DFT results

Task: estimate the vdW-DF-C09 result for Sc₄La₃GaO₁₂ [P1̄] (remark: doubtful: it includes the strain energy of another functional's geometry).
Answer: formation energy from the elements -3.39 eV/atom

Task: estimate the rMS-RPBEl result for MgCu₄In [F4̄3m].
Answer: formation energy from the elements -0.14 eV/atom

Q: What does rev-vdW-DF2 give for NaScAg2Cl6 [R3] (remark: doubtful: it includes the strain energy of another functional's geometry)?
A: The formation energy from the elements is -1.52 eV/atom.

Q: What does PET-OMat-S (machine-learned potential) give for Fe₅Sn [Cmmm]?
A: The formation energy from the elements is 0.09 eV/atom.

Q: What does DFT-HSE06 give for AgInGa₄Te₄Se₄ [P4̄2m]?
A: The formation energy from the elements is -0.49 eV/atom.

Q: What does DFT-PBEsol give for CdIn₂SiAs₂P₂ [Fmm2]?
A: The formation energy from the elements is -0.17 eV/atom.

Q: What does optB88-vdW give for SnSi2Ge3 [P3m1]?
A: The formation energy from the elements is 0.10 eV/atom.

Q: What does DFT-r2SCAN give for Cs₆OS₂ [P3̄m1]?
A: The formation energy from the elements is -1.17 eV/atom.

Task: estimate the DFT-r2SCAN result for ScCd2 [P6/mmm].
Answer: formation energy from the elements -0.28 eV/atom

Q: What does PET-OMat-S (machine-learned potential) give for AlGaP₂Te₆Se₂ [P1]?
A: The formation energy from the elements is -0.12 eV/atom.

Q: What does MS2 give for YVO4 [I41/amd] (remark: doubtful: it includes the strain energy of another functional's geometry)?
A: The formation energy from the elements is -3.18 eV/atom.

Task: estimate the WC result for MgSbAs [Pna2₁].
Answer: formation energy from the elements -0.14 eV/atom